First-principles data

[WC] MnNi₂Zn (Pmmm, orthorhombic), sheared by +3% between the [010] and [100] axes: net magnetic moment = 1.08 μB per atom
[PBE] CuBiF₄ (Cmmm, orthorhombic): lowest optical phonon at the zone centre (negative if imaginary) = -70.78 cm⁻¹